DFT results

Within PET-OMAD-S (machine-learned potential), BaCaAu2P2 (P-3m1) is found to have an atomic volume of 22.4 Å³ per atom.
SrLaAgSe3 (Cmcm) was studied in r2SCAN+D3(BJ)-ATM, where its atomic volume equals 27.3 Å³ per atom.
Within MACE-MPA-0 (machine-learned potential), RbInSe (Cmcm) (-1% axial strain in the [010] direction) is found to have an atomic volume of 35.3 Å³ per atom.
Within PBEsol, CSi5 (P2/m) is found to have an atomic volume of 16.3 Å³ per atom.
Within r²SCAN, BaCd2C3N6 (C2/m) is found to have an atomic volume of 15.1 Å³ per atom.
Mo3Ru (Immm) was studied in r²SCAN, where its atomic volume equals 15.2 Å³ per atom.
PdRhIn2 (P4/mmm) was studied in r²SCAN, where its atomic volume equals 17.0 Å³ per atom.
Ta3Mo5 (Fmmm) was studied in WC, where its atomic volume equals 16.2 Å³ per atom.